Compound  Space group  System  Theory  a-axis length [angstrom]  c [angstrom]  Mass per unit volume [g cm⁻³]  Nearest-neighbor distance averaged over all atoms [angstrom]  Average distance from the Mg site to its 6 nearest neighbors [angstrom]
MgPbSe2  R-3m, no. 166  external pressure of 1 GPa  r2SCAN  4.072  20.46  6.602  2.840  2.770